| Formula | Space group | Method | Density [g/cm3] | Decomposition energy (negative if stable) [meV atom⁻¹] | E_coh [eV/atom] | DOS at the Fermi level [per eV per atom] |
|---|---|---|---|---|---|---|
| IrCa3 | Pm-3m | PBE | 4.99 | 322 | 3.23 | 1.15 |